First-principles data

rhombohedral BaAlBSnO6 (space group #146) was studied in DFT-HSE06 (remark: doubtful: it includes the strain energy of another functional's geometry), where its energy of mixing from BaB2SnO6 and BaAl2SnO6 in the R-3 structure equals 157.1 meV/atom.